MgHgZnSSe2 [Cc] | PBEsol (remark: doubtful) | reciprocal of the direction-averaged inverse hole effective mass: 0.262 mₑ
CaZnOTe [P6₃mc, #186] | SCAN | reciprocal of the direction-averaged inverse hole effective mass: 0.311 mₑ
Be₂Zn₂SeTe₃ [Cm, #8] | PBEsol | reciprocal of the direction-averaged inverse hole effective mass: 0.265 mₑ | shear modulus (VRH average): 32.73 GPa | modulus of elasticity (Hill average): 82.74 GPa | νH: 0.264 | aggregate compressional wave velocity VP: 4.341 km/s
Cu₂ZnSiSTe₃ [Cm, #8] | LAK | reciprocal of the direction-averaged inverse hole effective mass: 0.322 mₑ
Cd₇SeTe₆ [R3m, #160] | PBEsol | reciprocal of the direction-averaged inverse hole effective mass: 0.135 mₑ | shear modulus (VRH average): 14.24 GPa | modulus of elasticity (Hill average): 38.41 GPa | elastic constant C11: 65.25 GPa | elastic constant C12: 32.65 GPa
CsRb₃Tl₂Ag₂Te₄ [Pm, #6] | r²SCAN | reciprocal of the direction-averaged inverse hole effective mass: 0.986 mₑ
InGaAl₃P₅ [R3m, #160] | PBEsol | reciprocal of the direction-averaged inverse hole effective mass: 0.327 mₑ | shear modulus (VRH average): 43.47 GPa | modulus of elasticity (Hill average): 110.8 GPa | elastic constant C11: 146.6 GPa | elastic constant C12: 52.09 GPa
BaSrGa₄O₈ [P3̄1m, #162] | PBEsol (remark: doubtful) | reciprocal of the direction-averaged inverse hole effective mass: 2.934 mₑ
Mg₂PtO₄ [Cmmm, #65] | PBEsol | reciprocal of the direction-averaged inverse hole effective mass: 1.602 mₑ | shear modulus (VRH average): 68.10 GPa | modulus of elasticity (Hill average): 171.0 GPa | νH: 0.255 | aggregate compressional wave velocity VP: 5.604 km/s
CsNa₂BN₂ [I4/mmm, #139] | LDA (remark: doubtful) | reciprocal of the direction-averaged inverse hole effective mass: 2.776 mₑ
BaCa2SrNb2O9 [P-3m1] | PBEsol (remark: doubtful) | reciprocal of the direction-averaged inverse hole effective mass: 1.921 mₑ
AgAlSeS [Cc, #9] | PBEsol | reciprocal of the direction-averaged inverse hole effective mass: 0.447 mₑ | shear modulus (VRH average): 19.47 GPa | modulus of elasticity (Hill average): 53.13 GPa | maximum zone-centre vibrational frequency of the computational cell: 425.7 cm-1 | νH: 0.365 | aggregate compressional wave velocity VP: 4.464 km/s